Relaxed structures from a DFT study of a neutral N atom on As's site in clean GaAs(001)-β2(2×4)

They can include metastable forms and reference structures, such as a clean host or a free molecule. Learned potentials proposed many of the starting structures, and made any amorphous part.

A slab (As87Ga76H24N), relaxed in r2SCAN+rVV10 with the first 56 atoms held:
188
Lattice="15.9741 0 0 0 15.9741 0 0 0 27.5" pbc="T T F"
H 0.833 0 6
H 3.16 0 6
H 7.154 0 6
H 8.82 0 6
H 11.147 0 6
H 15.141 0 6
H 3.16 3.994 6
H 4.827 3.994 6
H 7.154 3.994 6
H 11.147 3.994 6
H 12.814 3.994 6
H 15.141 3.994 6
H 0.833 7.987 6
H 3.16 7.987 6
H 7.154 7.987 6
H 8.82 7.987 6
H 11.147 7.987 6
H 15.141 7.987 6
H 3.16 11.981 6
H 4.827 11.981 6
H 7.154 11.981 6
H 11.147 11.981 6
H 12.814 11.981 6
H 15.141 11.981 6
As 1.997 0 6.994
As 5.99 0 6.994
As 9.984 0 6.994
As 13.977 0 6.994
As 1.997 3.994 6.994
As 5.99 3.994 6.994
As 9.984 3.994 6.994
As 13.977 3.994 6.994
As 1.997 7.987 6.994
As 5.99 7.987 6.994
As 9.984 7.987 6.994
As 13.977 7.987 6.994
As 1.997 11.981 6.994
As 5.99 11.981 6.994
As 9.984 11.981 6.994
As 13.977 11.981 6.994
Ga 1.997 1.997 8.406
Ga 5.99 1.997 8.406
Ga 9.984 1.997 8.406
Ga 13.977 1.997 8.406
Ga 1.997 5.99 8.406
Ga 5.99 5.99 8.406
Ga 9.984 5.99 8.406
Ga 13.977 5.99 8.406
Ga 1.997 9.984 8.406
Ga 5.99 9.984 8.406
Ga 9.984 9.984 8.406
Ga 13.977 9.984 8.406
Ga 1.997 13.977 8.406
Ga 5.99 13.977 8.406
Ga 9.984 13.977 8.406
Ga 13.977 13.977 8.406
As 12.003 1.95 9.82
As 0.019 2.017 9.824
As 4.006 1.954 9.831
As 8.011 2.021 9.826
As 0.02 5.968 9.813
As 4.014 6.035 9.81
As 8.002 5.962 9.805
As 12.001 6.039 9.808
As 4.008 9.943 9.833
As 12.005 9.941 9.82
As 0.019 10.004 9.826
As 8.011 10.012 9.826
As 8.002 13.942 9.804
As 0.019 13.956 9.816
As 4.015 14.023 9.814
As 12.003 14.022 9.809
Ga 0.099 3.999 11.236
Ga 4.026 4.008 11.182
Ga 8.099 4.007 11.242
Ga 12.037 4 11.162
Ga 0.042 7.977 11.237
Ga 8.046 7.973 11.21
Ga 0.111 11.986 11.239
Ga 4.039 11.997 11.19
Ga 12.049 11.988 11.17
Ga 0.039 15.97 11.238
Ga 8.04 15.953 11.207
Ga 4.094 7.972 11.29
Ga 12.1 7.984 11.283
Ga 8.102 11.992 11.25
Ga 4.086 15.964 11.294
Ga 12.098 15.965 11.283
As 2.066 4.027 12.645
As 6.048 3.992 12.574
As 10.093 4.025 12.621
As 14.038 4.012 12.579
As 10.054 7.964 12.633
As 6.057 11.977 12.59
As 10.1 12.009 12.628
As 14.054 11.999 12.584
As 10.049 15.921 12.628
As 2.058 7.961 12.663
As 6.093 7.978 12.691
As 14.062 7.955 12.726
As 2.08 12.019 12.651
As 2.049 15.942 12.671
As 6.088 15.971 12.69
As 14.06 15.97 12.728
Ga 10.037 1.992 13.943
Ga 2.068 2.019 14.005
Ga 6.055 2.044 14.039
Ga 6.063 5.933 14.042
Ga 2.113 10.007 14.007
Ga 6.079 10.017 14.049
Ga 10.049 10.001 13.982
Ga 14.068 10.037 14.026
Ga 6.072 13.933 14.048
Ga 14.028 2.077 14.05
Ga 14.032 5.906 14.121
Ga 1.989 5.974 14.131
Ga 10.139 5.983 14.094
Ga 10.136 13.949 14.118
Ga 14.068 13.92 14.099
Ga 2.009 13.958 14.155
As 4.051 2.034 15.425
As 0.092 2.069 15.405
As 8.086 2.059 15.402
As 11.962 2.072 15.375
As 4.054 5.942 15.44
As 8.097 5.91 15.426
As 0.135 10.042 15.382
As 8.088 10.048 15.434
As 12.025 10.034 15.364
As 8.084 13.895 15.447
As 4.087 10.041 15.456
As 4.078 13.911 15.473
As 12.081 5.919 15.621
As 15.967 5.96 15.621
As 12.132 13.926 15.591
As 0.01 13.953 15.632
Ga 8.091 0.002 16.687
Ga 4.067 7.987 16.748
Ga 8.111 7.975 16.695
Ga 12.303 0.115 16.761
Ga 12.321 8.095 16.779
Ga 15.824 8.117 16.836
Ga 4.052 15.972 16.752
Ga 15.795 0.142 16.857
Ga 4.107 3.983 16.917
Ga 8.194 3.975 16.945
Ga 15.777 3.894 17.016
Ga 12.221 11.852 16.994
Ga 15.914 11.862 17.004
Ga 4.17 11.972 17.003
Ga 8.054 11.968 16.984
Ga 11.842 3.858 17.092
As 6.094 0.017 18.041
As 10.189 0.13 17.991
As 10.21 7.859 18.005
As 6.106 7.966 18.039
As 1.97 0.015 18.123
N 9.885 3.962 18.146
As 1.987 7.999 18.115
As 13.992 0.721 18.43
As 2.067 3.977 18.398
As 6.115 3.977 18.385
As 14.052 8.684 18.423
As 2.118 11.965 18.427
As 10.079 11.958 18.434
As 13.865 3.246 18.512
As 14.066 11.209 18.503
As 6.141 11.966 18.554
Ga 9.523 2.233 19.091
Ga 9.543 5.718 19.06
Ga 2.707 6.114 19.438
Ga 9.549 9.702 19.448
Ga 9.56 14.234 19.419
Ga 2.725 1.865 19.471
Ga 2.749 9.832 19.481
Ga 2.724 14.121 19.453
Ga 6.107 6.13 19.639
Ga 6.106 1.834 19.661
Ga 6.182 9.693 19.747
Ga 6.176 14.243 19.728
As 8.171 1.552 21.008
As 8.178 6.39 20.979
As 4.218 1.265 21.231
As 4.211 6.686 21.204
As 8.139 8.916 21.201
As 4.226 9.192 21.246
As 4.214 14.733 21.222
As 8.142 14.997 21.18

A slab (As87Ga76H24N), relaxed in r2SCAN+rVV10 with the first 56 atoms held:
188
Lattice="15.9741 0 0 0 15.9741 0 0 0 27.5" pbc="T T F"
H 0.833 0 6
H 3.16 0 6
H 7.154 0 6
H 8.82 0 6
H 11.147 0 6
H 15.141 0 6
H 3.16 3.994 6
H 4.827 3.994 6
H 7.154 3.994 6
H 11.147 3.994 6
H 12.814 3.994 6
H 15.141 3.994 6
H 0.833 7.987 6
H 3.16 7.987 6
H 7.154 7.987 6
H 8.82 7.987 6
H 11.147 7.987 6
H 15.141 7.987 6
H 3.16 11.981 6
H 4.827 11.981 6
H 7.154 11.981 6
H 11.147 11.981 6
H 12.814 11.981 6
H 15.141 11.981 6
As 1.997 0 6.994
As 5.99 0 6.994
As 9.984 0 6.994
As 13.977 0 6.994
As 1.997 3.994 6.994
As 5.99 3.994 6.994
As 9.984 3.994 6.994
As 13.977 3.994 6.994
As 1.997 7.987 6.994
As 5.99 7.987 6.994
As 9.984 7.987 6.994
As 13.977 7.987 6.994
As 1.997 11.981 6.994
As 5.99 11.981 6.994
As 9.984 11.981 6.994
As 13.977 11.981 6.994
Ga 1.997 1.997 8.406
Ga 5.99 1.997 8.406
Ga 9.984 1.997 8.406
Ga 13.977 1.997 8.406
Ga 1.997 5.99 8.406
Ga 5.99 5.99 8.406
Ga 9.984 5.99 8.406
Ga 13.977 5.99 8.406
Ga 1.997 9.984 8.406
Ga 5.99 9.984 8.406
Ga 9.984 9.984 8.406
Ga 13.977 9.984 8.406
Ga 1.997 13.977 8.406
Ga 5.99 13.977 8.406
Ga 9.984 13.977 8.406
Ga 13.977 13.977 8.406
As 12 1.949 9.823
As 0.021 2.016 9.823
As 4.007 1.96 9.837
As 8.015 2.027 9.837
As 0.021 5.96 9.809
As 4.017 6.03 9.808
As 8.003 5.956 9.808
As 11.998 6.033 9.809
As 4.009 9.944 9.83
As 12 9.939 9.82
As 0.02 10.006 9.82
As 8.012 10.011 9.83
As 0.021 13.955 9.808
As 4.017 14.023 9.808
As 8.002 13.95 9.808
As 11.998 14.027 9.808
Ga 0.105 3.995 11.239
Ga 4.037 4.014 11.198
Ga 12.034 3.997 11.171
Ga 0.051 7.975 11.216
Ga 8.045 7.967 11.211
Ga 0.104 11.989 11.232
Ga 4.044 11.999 11.184
Ga 12.035 11.991 11.163
Ga 0.049 15.964 11.227
Ga 8.052 15.958 11.222
Ga 8.103 4.012 11.265
Ga 4.096 7.97 11.277
Ga 12.088 7.978 11.28
Ga 8.095 11.998 11.251
Ga 4.089 15.961 11.287
Ga 12.09 15.966 11.291
As 6.054 4.006 12.606
As 14.04 3.995 12.576
As 2.063 7.95 12.645
As 10.046 7.949 12.646
As 2.08 12.024 12.633
As 6.054 11.976 12.599
As 10.09 12.023 12.632
As 14.04 12.011 12.565
As 2.069 4.034 12.656
As 10.101 4.033 12.656
As 6.085 7.987 12.684
As 14.071 7.955 12.687
As 2.055 15.935 12.665
As 10.055 15.935 12.665
As 14.072 15.944 12.707
As 6.085 15.972 12.684
Ga 2.092 2.011 13.997
Ga 6.065 2.033 14.046
Ga 10.04 2.011 13.997
Ga 14.052 2.035 14.023
Ga 2.123 10.003 13.963
Ga 10.007 10.003 13.963
Ga 14.051 10.035 13.975
Ga 6.066 13.94 14.046
Ga 14.053 5.917 14.076
Ga 1.991 5.986 14.147
Ga 6.066 5.969 14.063
Ga 10.142 5.985 14.147
Ga 6.065 10.011 14.06
Ga 1.991 13.949 14.15
Ga 10.142 13.949 14.149
Ga 14.053 13.914 14.106
As 0.132 10.047 15.295
As 11.998 10.031 15.296
As 0.114 2.036 15.376
As 4.065 2.049 15.44
As 12.017 2.02 15.377
As 8.067 2.059 15.439
As 4.058 10.037 15.449
As 8.073 10.047 15.448
As 4.051 5.949 15.471
As 8.082 5.939 15.471
As 4.061 13.924 15.458
As 8.072 13.915 15.457
As 12.158 5.963 15.62
As 15.949 5.959 15.62
As 12.142 13.905 15.636
As 15.965 13.9 15.635
Ga 4.052 0.004 16.748
Ga 8.082 0.004 16.737
Ga 15.672 8.161 16.75
Ga 12.304 0.097 16.835
Ga 15.805 0.102 16.824
Ga 3.997 8 16.771
Ga 8.138 8 16.76
Ga 12.438 8.156 16.759
Ga 12.224 3.857 16.982
Ga 15.885 3.862 16.991
Ga 4.114 3.989 16.963
Ga 8.022 3.989 16.971
Ga 12.277 11.769 16.993
Ga 15.833 11.772 17.002
Ga 4.104 11.982 16.969
Ga 8.032 11.982 16.978
N 14.056 8.751 17.596
As 1.962 0.016 18.095
As 6.07 0.003 18.074
As 10.167 0.015 18.093
As 1.841 8.027 18.112
As 6.07 7.998 18.061
As 10.289 8.026 18.11
As 14.053 10.502 18.343
As 14.058 0.69 18.442
As 2.072 3.984 18.396
As 10.066 3.983 18.399
As 2.053 11.969 18.401
As 10.086 11.968 18.404
As 14.052 3.215 18.508
As 6.066 3.986 18.501
As 6.066 11.971 18.504
Ga 2.62 6.153 19.425
Ga 9.515 6.152 19.426
Ga 2.657 14.116 19.439
Ga 9.477 14.116 19.44
Ga 2.677 1.857 19.47
Ga 9.458 1.857 19.471
Ga 2.653 9.845 19.473
Ga 9.483 9.844 19.475
Ga 6.069 1.779 19.737
Ga 6.069 6.205 19.707
Ga 6.068 9.763 19.734
Ga 6.069 14.185 19.722
As 4.11 6.723 21.2
As 8.026 6.722 21.202
As 4.124 9.224 21.24
As 8.013 9.223 21.241
As 4.12 14.708 21.229
As 8.016 14.707 21.232
As 4.129 1.239 21.253
As 8.007 1.239 21.255

A slab (As87Ga76H24N), relaxed in r2SCAN+rVV10 with the first 56 atoms held:
188
Lattice="15.9741 0 0 0 15.9741 0 0 0 27.5" pbc="T T F"
H 0.833 0 6
H 3.16 0 6
H 7.154 0 6
H 8.82 0 6
H 11.147 0 6
H 15.141 0 6
H 3.16 3.994 6
H 4.827 3.994 6
H 7.154 3.994 6
H 11.147 3.994 6
H 12.814 3.994 6
H 15.141 3.994 6
H 0.833 7.987 6
H 3.16 7.987 6
H 7.154 7.987 6
H 8.82 7.987 6
H 11.147 7.987 6
H 15.141 7.987 6
H 3.16 11.981 6
H 4.827 11.981 6
H 7.154 11.981 6
H 11.147 11.981 6
H 12.814 11.981 6
H 15.141 11.981 6
As 1.997 0 6.994
As 5.99 0 6.994
As 9.984 0 6.994
As 13.977 0 6.994
As 1.997 3.994 6.994
As 5.99 3.994 6.994
As 9.984 3.994 6.994
As 13.977 3.994 6.994
As 1.997 7.987 6.994
As 5.99 7.987 6.994
As 9.984 7.987 6.994
As 13.977 7.987 6.994
As 1.997 11.981 6.994
As 5.99 11.981 6.994
As 9.984 11.981 6.994
As 13.977 11.981 6.994
Ga 1.997 1.997 8.406
Ga 5.99 1.997 8.406
Ga 9.984 1.997 8.406
Ga 13.977 1.997 8.406
Ga 1.997 5.99 8.406
Ga 5.99 5.99 8.406
Ga 9.984 5.99 8.406
Ga 13.977 5.99 8.406
Ga 1.997 9.984 8.406
Ga 5.99 9.984 8.406
Ga 9.984 9.984 8.406
Ga 13.977 9.984 8.406
Ga 1.997 13.977 8.406
Ga 5.99 13.977 8.406
Ga 9.984 13.977 8.406
Ga 13.977 13.977 8.406
As 0.02 2.02 9.82
As 4.009 1.956 9.83
As 8.013 2.023 9.831
As 12 1.953 9.82
As 0.021 5.967 9.809
As 4.016 6.035 9.809
As 8.003 5.961 9.809
As 11.998 6.04 9.809
As 4.007 9.942 9.836
As 12 9.945 9.823
As 0.021 10.012 9.823
As 8.015 10.008 9.837
As 0.021 13.947 9.808
As 8.003 13.942 9.809
As 4.017 14.016 9.808
As 11.998 14.019 9.808
Ga 0.102 4.001 11.234
Ga 4.042 4.011 11.184
Ga 12.037 4.004 11.166
Ga 0.054 7.984 11.218
Ga 8.051 7.967 11.226
Ga 0.101 11.987 11.247
Ga 4.035 11.996 11.194
Ga 12.038 11.99 11.179
Ga 0.054 15.962 11.212
Ga 8.044 15.954 11.213
Ga 8.098 4.009 11.251
Ga 4.09 7.969 11.291
Ga 12.085 7.986 11.283
Ga 8.105 11.994 11.261
Ga 4.097 15.956 11.278
Ga 12.085 15.964 11.277
As 2.078 4.03 12.637
As 6.053 3.988 12.595
As 10.092 4.03 12.636
As 14.04 4.023 12.573
As 6.054 11.978 12.595
As 14.04 12.009 12.594
As 2.063 15.932 12.645
As 10.047 15.932 12.646
As 2.053 7.947 12.667
As 10.057 7.947 12.667
As 6.084 7.973 12.692
As 14.071 7.988 12.686
As 2.071 12.02 12.656
As 10.099 12.019 12.656
As 14.071 15.94 12.678
As 6.085 15.97 12.686
Ga 2.124 2.007 13.968
Ga 10.007 2.007 13.968
Ga 14.052 2.033 13.972
Ga 2.093 9.999 13.999
Ga 6.065 10.012 14.047
Ga 10.038 9.999 13.999
Ga 14.052 10.041 14.024
Ga 6.066 13.939 14.048
Ga 6.065 2.028 14.055
Ga 6.066 5.939 14.057
Ga 1.994 5.959 14.148
Ga 10.139 5.958 14.148
Ga 14.053 5.963 14.066
Ga 14.053 13.933 14.109
Ga 1.991 13.969 14.152
Ga 10.142 13.968 14.152
As 0.128 2.03 15.298
As 12.003 2.014 15.3
As 4.062 2.038 15.448
As 8.069 2.048 15.447
As 0.115 10.045 15.377
As 4.065 10.027 15.443
As 8.066 10.037 15.442
As 12.016 10.029 15.378
As 4.055 5.924 15.467
As 8.077 5.914 15.466
As 4.062 13.919 15.461
As 8.071 13.909 15.46
As 12.162 5.965 15.614
As 15.945 5.96 15.613
As 12.143 13.987 15.64
As 15.964 13.982 15.639
Ga 8.085 7.982 16.74
Ga 8.095 15.967 16.748
Ga 15.748 0.2 16.85
Ga 4.048 7.982 16.752
Ga 12.308 8.118 16.845
Ga 15.801 8.123 16.833
Ga 4.037 15.967 16.759
Ga 12.361 0.196 16.862
Ga 12.4 3.82 16.883
Ga 15.708 3.824 16.89
Ga 4.068 3.975 16.977
Ga 8.067 3.975 16.985
Ga 12.219 11.872 16.98
Ga 15.89 11.877 16.989
Ga 4.118 11.968 16.964
Ga 8.017 11.968 16.973
N 14.053 3.206 17.647
As 1.931 0.014 18.1
As 6.069 0 18.075
As 10.197 0.014 18.098
As 1.956 7.991 18.096
As 6.069 7.978 18.073
As 10.172 7.99 18.094
As 14.057 1.413 18.314
As 1.966 3.956 18.392
As 10.17 3.956 18.394
As 2.079 11.962 18.401
As 10.059 11.962 18.404
As 6.066 3.972 18.495
As 14.058 8.711 18.454
As 14.052 11.236 18.504
As 6.066 11.963 18.51
Ga 2.627 6.095 19.431
Ga 9.507 6.095 19.433
Ga 2.656 14.118 19.437
Ga 9.478 14.118 19.438
Ga 2.655 1.857 19.471
Ga 9.479 1.857 19.472
Ga 2.677 9.831 19.47
Ga 9.458 9.83 19.472
Ga 6.068 1.774 19.74
Ga 6.068 6.18 19.716
Ga 6.068 9.749 19.74
Ga 6.068 14.183 19.723
As 4.123 1.243 21.248
As 8.012 1.243 21.25
As 4.11 6.692 21.211
As 8.025 6.692 21.214
As 4.117 14.712 21.225
As 8.018 14.711 21.227
As 4.126 9.198 21.251
As 8.009 9.199 21.252

A slab (As87Ga76H24N), relaxed in r2SCAN+rVV10 with the first 56 atoms held:
188
Lattice="15.9741 0 0 0 15.9741 0 0 0 27.5" pbc="T T F"
H 0.833 0 6
H 3.16 0 6
H 7.154 0 6
H 8.82 0 6
H 11.147 0 6
H 15.141 0 6
H 3.16 3.994 6
H 4.827 3.994 6
H 7.154 3.994 6
H 11.147 3.994 6
H 12.814 3.994 6
H 15.141 3.994 6
H 0.833 7.987 6
H 3.16 7.987 6
H 7.154 7.987 6
H 8.82 7.987 6
H 11.147 7.987 6
H 15.141 7.987 6
H 3.16 11.981 6
H 4.827 11.981 6
H 7.154 11.981 6
H 11.147 11.981 6
H 12.814 11.981 6
H 15.141 11.981 6
As 1.997 0 6.994
As 5.99 0 6.994
As 9.984 0 6.994
As 13.977 0 6.994
As 1.997 3.994 6.994
As 5.99 3.994 6.994
As 9.984 3.994 6.994
As 13.977 3.994 6.994
As 1.997 7.987 6.994
As 5.99 7.987 6.994
As 9.984 7.987 6.994
As 13.977 7.987 6.994
As 1.997 11.981 6.994
As 5.99 11.981 6.994
As 9.984 11.981 6.994
As 13.977 11.981 6.994
Ga 1.997 1.997 8.406
Ga 5.99 1.997 8.406
Ga 9.984 1.997 8.406
Ga 13.977 1.997 8.406
Ga 1.997 5.99 8.406
Ga 5.99 5.99 8.406
Ga 9.984 5.99 8.406
Ga 13.977 5.99 8.406
Ga 1.997 9.984 8.406
Ga 5.99 9.984 8.406
Ga 9.984 9.984 8.406
Ga 13.977 9.984 8.406
Ga 1.997 13.977 8.406
Ga 5.99 13.977 8.406
Ga 9.984 13.977 8.406
Ga 13.977 13.977 8.406
As 0.02 2.021 9.819
As 4.019 1.983 9.846
As 8.013 2.023 9.821
As 11.993 1.977 9.837
As 0.02 5.966 9.806
As 4.019 6.035 9.809
As 8.004 5.96 9.805
As 11.995 6.04 9.811
As 4.017 9.922 9.844
As 11.992 9.919 9.835
As 0.02 10.006 9.819
As 8.013 10.011 9.822
As 0.02 13.95 9.806
As 8.004 13.944 9.8
As 4.013 14.019 9.802
As 12 14.023 9.805
Ga 0.1 4.003 11.231
Ga 4.067 4.044 11.223
Ga 8.101 4 11.241
Ga 12.011 4.035 11.207
Ga 0.048 7.977 11.217
Ga 8.047 7.978 11.209
Ga 0.101 11.984 11.233
Ga 4.035 11.99 11.174
Ga 8.102 11.992 11.24
Ga 12.04 11.981 11.161
Ga 0.05 15.965 11.213
Ga 8.049 15.956 11.198
Ga 12.095 -0.001 11.271
Ga 4.12 7.943 11.315
Ga 12.062 7.954 11.321
Ga 4.088 15.965 11.265
As 2.076 4.026 12.635
As 6.107 4.049 12.64
As 14.038 4.015 12.577
As 2.061 7.957 12.648
As 2.075 12.011 12.632
As 6.052 11.98 12.567
As 10.095 12.009 12.624
As 14.042 11.998 12.573
As 2.058 15.94 12.64
As 10.054 15.935 12.627
As 10.042 4.075 12.689
As 6.133 7.937 12.727
As 9.999 7.91 12.7
As 14.067 7.97 12.696
As 6.083 15.965 12.653
As 14.074 15.954 12.687
Ga 10.031 2.01 13.946
Ga 2.095 2.009 13.979
Ga 6.067 2.029 13.994
Ga 14.052 2.045 14.004
Ga 2.097 10.001 13.988
Ga 6.072 10.016 14.008
Ga 10.021 9.994 13.966
Ga 14.05 10.036 14.012
Ga 6.068 13.938 14.015
Ga 14.003 5.939 14.08
Ga 2.039 5.973 14.113
Ga 14.061 13.923 14.077
Ga 2.003 13.958 14.116
Ga 10.138 13.957 14.103
Ga 6.377 5.955 14.211
Ga 9.809 5.968 14.291
As 12.008 2.038 15.335
As 12.005 10.014 15.344
As 0.117 2.05 15.355
As 4.074 2.052 15.403
As 8.062 2.136 15.367
As 4.161 5.941 15.403
N 8.061 5.946 15.388
As 8.057 9.937 15.401
As 0.117 10.034 15.363
As 4.076 10.03 15.416
As 4.069 13.922 15.426
As 8.076 13.913 15.411
As 12.027 5.959 15.567
As 15.967 5.956 15.582
As 0.009 13.941 15.596
As 12.134 13.944 15.578
Ga 8.047 7.672 16.464
Ga 8.018 4.298 16.63
Ga 4.053 0.007 16.705
Ga 8.092 0.047 16.67
Ga 4.049 7.974 16.713
Ga 12.312 0.124 16.786
Ga 15.808 0.126 16.806
Ga 12.285 8.09 16.799
Ga 15.792 8.105 16.807
Ga 12.209 3.884 16.933
Ga 4.115 4.009 16.906
Ga 8.03 11.93 16.908
Ga 12.22 11.851 16.941
Ga 4.129 11.975 16.929
Ga 15.879 3.879 16.962
Ga 15.896 11.859 16.977
As 6.122 7.924 17.945
As 10.075 7.942 17.906
As 6.087 0 18.004
As 10.171 0.019 18.02
As 1.973 0.022 18.068
As 1.961 8 18.065
As 9.985 4.039 18.196
As 6.135 4.045 18.325
As 10.061 11.959 18.348
As 14.049 0.712 18.411
As 2.081 3.993 18.352
As 14.033 8.688 18.417
As 2.099 11.978 18.384
As 14.033 3.239 18.469
As 14.044 11.215 18.476
As 6.094 11.972 18.454
Ga 9.418 1.905 19.307
Ga 9.424 9.795 19.324
Ga 2.708 1.877 19.412
Ga 2.684 6.129 19.395
Ga 9.483 6.124 19.359
Ga 2.731 9.84 19.413
Ga 2.701 14.135 19.414
Ga 9.488 14.126 19.385
Ga 6.136 1.829 19.597
Ga 6.095 6.181 19.641
Ga 6.175 9.728 19.613
Ga 6.119 14.203 19.674
As 4.244 9.203 21.141
As 4.21 1.305 21.162
As 8.047 1.302 21.154
As 4.174 6.7 21.165
As 8.043 6.696 21.166
As 8.073 9.196 21.185
As 4.182 14.766 21.179
As 8.057 14.766 21.183

A slab (As87Ga76H24N), relaxed in r2SCAN+rVV10 with the first 56 atoms held:
188
Lattice="15.9741 0 0 0 15.9741 0 0 0 27.5" pbc="T T F"
H 0.833 0 6
H 3.16 0 6
H 7.154 0 6
H 8.82 0 6
H 11.147 0 6
H 15.141 0 6
H 3.16 3.994 6
H 4.827 3.994 6
H 7.154 3.994 6
H 11.147 3.994 6
H 12.814 3.994 6
H 15.141 3.994 6
H 0.833 7.987 6
H 3.16 7.987 6
H 7.154 7.987 6
H 8.82 7.987 6
H 11.147 7.987 6
H 15.141 7.987 6
H 3.16 11.981 6
H 4.827 11.981 6
H 7.154 11.981 6
H 11.147 11.981 6
H 12.814 11.981 6
H 15.141 11.981 6
As 1.997 0 6.994
As 5.99 0 6.994
As 9.984 0 6.994
As 13.977 0 6.994
As 1.997 3.994 6.994
As 5.99 3.994 6.994
As 9.984 3.994 6.994
As 13.977 3.994 6.994
As 1.997 7.987 6.994
As 5.99 7.987 6.994
As 9.984 7.987 6.994
As 13.977 7.987 6.994
As 1.997 11.981 6.994
As 5.99 11.981 6.994
As 9.984 11.981 6.994
As 13.977 11.981 6.994
Ga 1.997 1.997 8.406
Ga 5.99 1.997 8.406
Ga 9.984 1.997 8.406
Ga 13.977 1.997 8.406
Ga 1.997 5.99 8.406
Ga 5.99 5.99 8.406
Ga 9.984 5.99 8.406
Ga 13.977 5.99 8.406
Ga 1.997 9.984 8.406
Ga 5.99 9.984 8.406
Ga 9.984 9.984 8.406
Ga 13.977 9.984 8.406
Ga 1.997 13.977 8.406
Ga 5.99 13.977 8.406
Ga 9.984 13.977 8.406
Ga 13.977 13.977 8.406
As 0.02 2.022 9.817
As 4.006 1.957 9.821
As 8.013 2.026 9.822
As 12.002 1.954 9.817
As 0.02 5.967 9.809
As 8.004 5.961 9.802
As 4.025 6.053 9.822
As 11.99 6.059 9.825
As 4.011 9.941 9.828
As 11.997 9.936 9.822
As 0.019 10.005 9.817
As 8.013 10.01 9.826
As 0.02 13.95 9.808
As 8.004 13.947 9.801
As 4.026 13.993 9.824
As 11.991 13.998 9.827
Ga 0.102 4 11.233
Ga 4.035 4.013 11.172
Ga 8.104 4.009 11.24
Ga 12.04 4.008 11.161
Ga 0.048 7.982 11.219
Ga 8.049 7.966 11.211
Ga 0.101 11.98 11.232
Ga 4.066 11.961 11.219
Ga 8.103 11.999 11.243
Ga 12.007 11.951 11.209
Ga 0.051 15.967 11.213
Ga 8.05 15.96 11.198
Ga 4.118 8.002 11.312
Ga 12.057 8.011 11.323
Ga 4.089 15.956 11.263
Ga 12.096 15.963 11.271
As 2.076 4.028 12.631
As 6.052 3.992 12.565
As 10.096 4.032 12.624
As 14.043 4.015 12.573
As 2.062 7.952 12.649
As 6.104 11.926 12.635
As 2.077 12.012 12.636
As 14.037 11.999 12.577
As 2.059 15.941 12.639
As 10.055 15.945 12.627
As 6.083 0.001 12.651
As 6.131 8.027 12.723
As 9.998 8.008 12.709
As 14.066 7.965 12.697
As 10.041 11.953 12.696
As 14.075 15.956 12.687
Ga 2.098 2.012 13.974
Ga 6.069 2.03 14.014
Ga 10.046 2.014 13.963
Ga 14.061 2.047 14.002
Ga 6.073 5.952 14.005
Ga 2.136 9.998 13.978
Ga 14.008 10.031 14.002
Ga 6.067 13.941 13.992
Ga 14.051 5.933 14.088
Ga 2.006 5.969 14.125
Ga 10.115 5.979 14.105
Ga 14.053 13.927 14.079
Ga 2.004 13.962 14.117
Ga 10.125 13.959 14.085
Ga 6.36 10.014 14.203
Ga 9.727 10.002 14.183
As 12.022 2.035 15.342
As 0.117 10.029 15.345
As 11.913 10.018 15.332
As 0.125 2.046 15.357
As 4.073 2.046 15.409
As 8.074 2.055 15.395
As 4.074 5.937 15.43
As 8.058 6.031 15.415
As 4.166 10.027 15.391
N 8.043 10.022 15.363
As 8.063 13.834 15.38
As 4.071 13.917 15.417
As 0.006 5.95 15.598
As 12.118 5.965 15.583
As 0.005 13.939 15.589
As 12.121 13.94 15.571
Ga 8.042 8.304 16.455
Ga 8.013 11.663 16.622
Ga 4.05 7.999 16.713
Ga 8.093 15.929 16.671
Ga 4.055 15.969 16.704
Ga 12.316 0.112 16.786
Ga 15.811 0.119 16.805
Ga 12.285 8.124 16.795
Ga 15.798 8.111 16.803
Ga 12.224 3.872 16.943
Ga 4.131 3.985 16.928
Ga 8.03 4.03 16.908
Ga 12.208 11.837 16.929
Ga 4.116 11.954 16.906
Ga 15.9 3.866 16.975
Ga 15.885 11.851 16.958
As 6.122 8.051 17.945
As 10.07 8.061 17.9
As 6.088 0.002 18.004
As 10.173 0.007 18.018
As 1.974 0.006 18.068
As 1.964 8.001 18.066
As 9.98 11.906 18.19
As 10.063 3.987 18.347
As 6.136 11.908 18.325
As 14.054 0.702 18.413
As 2.102 3.967 18.383
As 14.037 8.697 18.407
As 2.084 11.953 18.352
As 14.051 3.228 18.476
As 6.095 3.979 18.454
As 14.037 11.221 18.463
Ga 9.444 6.175 19.29
Ga 9.438 14.064 19.274
Ga 2.722 1.834 19.443
Ga 9.471 1.843 19.413
Ga 2.713 6.129 19.383
Ga 2.707 9.84 19.424
Ga 9.455 9.846 19.38
Ga 2.69 14.093 19.382
Ga 6.175 6.229 19.595
Ga 6.137 14.131 19.579
Ga 6.12 1.755 19.691
Ga 6.096 9.777 19.656
As 4.237 6.739 21.116
As 4.202 14.637 21.138
As 8.057 14.641 21.127
As 4.192 1.176 21.203
As 8.052 1.175 21.204
As 8.082 6.745 21.159
As 4.185 9.241 21.189
As 8.036 9.245 21.188
